Computed values

Q: What does GGA-PBE give for AsGaInSb (Pmm2) (constrained to the InGaPSb lattice)?
A: The mean distance to the nearest neighbour is 2.572 Å and the mean distance from the As site to its 4 nearest neighbours is 2.575 Å.